Task: estimate the r²SCAN result for trigonal BaCaPd₂Zn₂ (space group #164).
Answer: width of the hyperbolic region 0.00 eV and mean imaginary part of the interband dielectric function from 800 to 2500 nm 27

Q: What does r²SCAN give for orthorhombic Sr₄Cu₃Au (space group #25)?
A: The width of the hyperbolic region is 0.00 eV and the mean imaginary part of the interband dielectric function from 800 to 2500 nm is 25.